Calculations on BaAl2HfO6 (I-42m) with DFT-PBEsol yield an average electron effective mass of 1.75 m₀.
Calculations on trigonal Nb2S8TiV (No. 164) with PET-OMat-S (machine-learned potential) (remark: doubtful: it includes the strain energy of another functional's geometry) yield an E_f of -1.0 eV per atom.
Calculations on rhombohedral Ni5Zn (No. 155) with DFT (r2SCAN) yield a calculated band gap of 0.0 eV.
Calculations on Mg2PbS3 (P-3m1) with DFT (r2SCAN) yield an a of 3.827 Å, a length of lattice vector c of 9.661 Å, a ρ_calc of 4.769 g/cc and an average nearest-neighbour interatomic distance of 2.682 Å.
Calculations on orthorhombic Co5Cr (No. 65) with DFT (r2SCAN) yield a net spin moment of 1.5 μ_B/atom.
With N12, we obtain for monoclinic Co2Nb3Si4V (No. 5) an E_f of -0.8 eV per atom.
Calculations on hexagonal C3N8Si3 (No. 174) with DFT (r2SCAN) yield an average volume per atom of 8 Å³/atom.
Calculations on trigonal Cs2La2OSe3 (No. 156) with B3LYP yield a calculated band gap of 2.9 eV.